Crystal  Space group  Functional  Result
SnSTe  R-3m  rVV10  lowest optical phonon at the zone centre (negative if imaginary) 29.32 cm⁻¹
In<sub>2</sub>SeS  P3m1  HSE06+D3  calculated smallest direct gap 1.503 eV